1. diamond cubic Si (space group Fd-3m), Au on Si's site next to interstitial vanadium (V, which isn't a vacancy), charge +2, spin 1, about C2v symmetry, nucleus: Au with 4 Si at 2.42 to 2.48 Å and 1 V at 2.75 Å, part of the defect, 2.75 Å from the atom with the most spin: r2SCAN on HSE06 geometries (remark: transition-metal guests' couplings missed their lab check) A_iso(¹⁹⁷Au) 6.98 MHz, axial hyperfine constant b of the ¹⁹⁷Au nucleus (where A∥ = a + 2b) -3.31 MHz
2. rutile GeO2 (space group P4_2/mnm, tetragonal), Au replacing Ge (AuGe), charge -1, spin 1, about D2h symmetry, nucleus: Au with 6 O at 2.07 to 2.08 Å, part of the defect and with the most spin: PBEsol on HSE06 geometries (remark: transition-metal guests' couplings missed their lab check; the orbital term is left out, and may be large) A_iso(¹⁹⁷Au) -84.8 MHz, axial hyperfine constant b of the ¹⁹⁷Au nucleus (where A∥ = a + 2b) -1.38 MHz